Simulation summary

Task: estimate the harmonic transition-state theory on r2SCAN+rVV10//rev-vdW-DF2 result for splitting of chemisorbed (CH$_{3}$)$_{3}$CNH$_{2}$ into adsorbed (CH$_{3}$)$_{3}$CNH and a hydrogen adatom on Si-terminated MoSi$_{2}$(112) with the tetragonal structure (remark: the same calculation in rev-vdW-DF2 missed its lab check on barriers).
Answer: log10 of the forward rate constant in s⁻¹ (200 °C) 3.3, log10 of the forward rate constant in s⁻¹ (300 °C) 5.0, log10 of the forward rate constant in s⁻¹ (400 °C) 6.2, log10 of the backward rate constant in s⁻¹ (300 °C, per site at unit coverages) 0.1 and log10 of the reaction probability per collision from the gas (300 °C) -0.2

Q: What does harmonic transition-state theory on r2SCAN+rVV10//rev-vdW-DF2 give for Nb(CH$_{3}$O)(ads) + H(ads) → Nb(ads) + CH$_{3}$OH(ads) on Si-terminated NbSi$_{2}$(10-12) (remark: the same calculation in rev-vdW-DF2 missed its lab check on barriers; a much lower path may exist)?
A: The log10 of the forward rate constant in s⁻¹ (200 °C, per site at unit coverages) is -15.0, the log10 of the forward rate constant in s⁻¹ (300 °C, per site at unit coverages) is -10.3 and the log10 of the forward rate constant in s⁻¹ (400 °C, per site at unit coverages) is -6.9.

Task: estimate the harmonic transition-state theory on rev-vdW-DF2 result for the reaction CCH2CHCCCH2CHC* + O* → CCHCH2CCCHCHC* + OH* on Ir(111) (remark: this method missed its lab check on barriers).
Answer: log10 of the forward rate constant in s⁻¹ (200 °C, per site at unit coverages) 1.7, log10 of the forward rate constant in s⁻¹ (300 °C, per site at unit coverages) 3.8, log10 of the forward rate constant in s⁻¹ (400 °C, per site at unit coverages) 5.2 and log10 of the backward rate constant in s⁻¹ (300 °C, per site at unit coverages) 3.7

Q: What does harmonic transition-state theory on optB88-vdW//rev-vdW-DF2 give for the reaction CCHC* → CHC* + C* on Ni(111) (remark: the same calculation in rev-vdW-DF2 missed its lab check on barriers)?
A: The log10 of the forward rate constant in s⁻¹ (200 °C) is 0.1, the log10 of the forward rate constant in s⁻¹ (300 °C) is 2.5, the log10 of the forward rate constant in s⁻¹ (400 °C) is 4.1 and the log10 of the backward rate constant in s⁻¹ (300 °C, per site at unit coverages) is 4.1.

Q: What does harmonic transition-state theory on r2SCAN+rVV10//rev-vdW-DF2 give for the reaction CH3CHO* → CH3CO* + H* on Al-terminated RuAl(100) (remark: the same calculation in rev-vdW-DF2 missed its lab check on barriers)?
A: The log10 of the forward rate constant in s⁻¹ (200 °C) is 6.4, the log10 of the forward rate constant in s⁻¹ (300 °C) is 7.6, the log10 of the forward rate constant in s⁻¹ (400 °C) is 8.4, the log10 of the backward rate constant in s⁻¹ (300 °C, per site at unit coverages) is 9.7 and the log10 of the reaction probability per collision from the gas (300 °C) is 0.0.

Task: estimate the harmonic transition-state theory on optB88-vdW//rev-vdW-DF2 result for the elementary step CH$_{2}$OH* + * → CHOH* + H* on Mo(321) (remark: the same calculation in rev-vdW-DF2 missed its lab check on barriers).
Answer: log10 of the forward rate constant in s⁻¹ (200 °C) 5.3, log10 of the forward rate constant in s⁻¹ (300 °C) 6.5, log10 of the forward rate constant in s⁻¹ (400 °C) 7.4 and log10 of the backward rate constant in s⁻¹ (300 °C, per site at unit coverages) 5.1

Q: What does harmonic transition-state theory on optB88-vdW//rev-vdW-DF2 give for Al-to-Rh ligand transfer on Al/Rh-terminated RhAl(110) (Al(CH$_{3}$CH(CH$_{2}$)CH$_{3}$)3Cl* + Rh(PF$_{3}$)$_{2}$* → Al(CH$_{3}$CH(CH$_{2}$)CH$_{3}$)2Cl* + Rh(CH$_{3}$CH(CH$_{2}$)CH$_{3}$)(PF$_{3}$)$_{2}$*) (remark: the same calculation in rev-vdW-DF2 missed its lab check on barriers)?
A: The log10 of the forward rate constant in s⁻¹ (200 °C, per site at unit coverages) is 1.0, the log10 of the forward rate constant in s⁻¹ (300 °C, per site at unit coverages) is 3.0 and the log10 of the forward rate constant in s⁻¹ (400 °C, per site at unit coverages) is 4.5.

Q: What does harmonic transition-state theory on rev-vdW-DF2 give for the reaction Al(N(CH3)2)Cl* → Al(N(CH3)2)* + Cl* on Al-terminated Al3Ta(110) (remark: this method missed its lab check on barriers)?
A: The log10 of the forward rate constant in s⁻¹ (200 °C) is 4.9, the log10 of the forward rate constant in s⁻¹ (300 °C) is 6.3, the log10 of the forward rate constant in s⁻¹ (400 °C) is 7.2 and the log10 of the backward rate constant in s⁻¹ (300 °C, per site at unit coverages) is 13.0.

Q: What does harmonic transition-state theory on RPBE//rev-vdW-DF2 give for the surface reaction AlH(CH$_{3}$)Br_ads → AlHBr_ads + CH$_{3}$_ads on Al$_{3}$Ti(110), Al termination (remark: the saddle is mainly another motion than the bond's breaking)?
A: The log10 of the forward rate constant in s⁻¹ (200 °C) is 6.5, the log10 of the forward rate constant in s⁻¹ (300 °C) is 7.5, the log10 of the forward rate constant in s⁻¹ (400 °C) is 8.2, the log10 of the backward rate constant in s⁻¹ (300 °C, per site at unit coverages) is 10.0 and the log10 of the reaction probability per collision from the gas (300 °C) is -0.4.

Task: estimate the harmonic transition-state theory on RPBE//rev-vdW-DF2 result for the elementary step *HI → *H + *I on the Si-terminated (111) surface of NiSi$_{2}$.
Answer: log10 of the forward rate constant in s⁻¹ (200 °C) 10.5, log10 of the forward rate constant in s⁻¹ (300 °C) 10.8, log10 of the forward rate constant in s⁻¹ (400 °C) 11.1, log10 of the backward rate constant in s⁻¹ (300 °C, per site at unit coverages) 0.3 and log10 of the reaction probability per collision from the gas (300 °C) -4.6

Task: estimate the harmonic transition-state theory on r2SCAN+rVV10//rev-vdW-DF2 result for the decomposition of adsorbed Si(CH$_{3}$)$_{2}$(OC(CH$_{3}$)(CHC(CH$_{3}$)(O))) to adsorbed Si(CH$_{3}$)(OC(CH$_{3}$)(CHC(CH$_{3}$)(O))) and adsorbed CH$_{3}$ on Ru(0001) (remark: the same calculation in rev-vdW-DF2 missed its lab check on barriers).
Answer: log10 of the forward rate constant in s⁻¹ (200 °C) 10.0, log10 of the forward rate constant in s⁻¹ (300 °C) 10.5, log10 of the forward rate constant in s⁻¹ (400 °C) 10.9 and log10 of the backward rate constant in s⁻¹ (300 °C, per site at unit coverages) 5.5

Task: estimate the harmonic transition-state theory on RPBE//rev-vdW-DF2 result for the reaction N2* → 2 N* on Si-terminated TiSi(210) (axes b < c < a).
Answer: log10 of the forward rate constant in s⁻¹ (200 °C) -2.5, log10 of the forward rate constant in s⁻¹ (300 °C) -0.1, log10 of the forward rate constant in s⁻¹ (400 °C) 1.6, log10 of the backward rate constant in s⁻¹ (300 °C, per site at unit coverages) -8.8 and log10 of the reaction probability per collision from the gas (300 °C) -13.0

Q: What does harmonic transition-state theory on optB88-vdW//rev-vdW-DF2 give for the surface reaction CH$_{3}$C(CH$_{3}$)N* + O* ⟶ CH$_{3}$C(CH$_{2}$)N* + OH* on the Co(0001) slab (remark: the same calculation in rev-vdW-DF2 missed its lab check on barriers)?
A: The log10 of the forward rate constant in s⁻¹ (200 °C, per site at unit coverages) is 3.0, the log10 of the forward rate constant in s⁻¹ (300 °C, per site at unit coverages) is 4.7, the log10 of the forward rate constant in s⁻¹ (400 °C, per site at unit coverages) is 5.9 and the log10 of the backward rate constant in s⁻¹ (300 °C, per site at unit coverages) is 8.2.

Q: What does harmonic transition-state theory on rev-vdW-DF2 give for the Al(CH$_{3}$)$_{3}$Cl* fragmentation step giving Al(CH$_{3}$)$_{2}$Cl* + CH$_{3}$* on an Cu(111) slab (remark: this method missed its lab check on barriers)?
A: The log10 of the forward rate constant in s⁻¹ (200 °C) is 8.9, the log10 of the forward rate constant in s⁻¹ (300 °C) is 9.5, the log10 of the forward rate constant in s⁻¹ (400 °C) is 9.9 and the log10 of the backward rate constant in s⁻¹ (300 °C, per site at unit coverages) is 7.4.

Q: What does harmonic transition-state theory on RPBE//rev-vdW-DF2 give for CHNH(a) → CNH(a) + H(a) on the Si-terminated (110) face of Mo$_{3}$Si?
A: The log10 of the forward rate constant in s⁻¹ (200 °C) is 2.9, the log10 of the forward rate constant in s⁻¹ (300 °C) is 4.8, the log10 of the forward rate constant in s⁻¹ (400 °C) is 6.1 and the log10 of the backward rate constant in s⁻¹ (300 °C, per site at unit coverages) is 6.4.

Task: estimate the harmonic transition-state theory on rev-vdW-DF2 result for the elementary step CH$_{3}$CH$_{2}$C* → CH$_{3}$CHC* + H* on the N-terminated (10-11) surface of ε-phase TaN (remark: this method missed its lab check on barriers; the barrier may be too low, as DFT didn't follow the whole path).
Answer: log10 of the forward rate constant in s⁻¹ (200 °C) 8.3, log10 of the forward rate constant in s⁻¹ (300 °C) 9.1, log10 of the forward rate constant in s⁻¹ (400 °C) 9.7 and log10 of the backward rate constant in s⁻¹ (300 °C, per site at unit coverages) 4.1